Simulation summary

Formula, Space group, Case, Functional, Result
Ba12Sr4Ca7Mo8O45(BO3), P1, -, HSE06, decomposition energy (negative if stable) 30 meV atom⁻¹
V6Ni20ZnGa, P21/m, -, r2SCAN, G 96 GPa; elastic modulus 252 GPa
Ba3Al4O9, P6322, -, HSE06, theoretical electronic band gap 5.07 eV
Nb3Mo2Ge3C (10-10) surface, P63/mcm, sites: 2, "RPA, on RPBE's structures", CO adsorption energy (RPA) -1.26 eV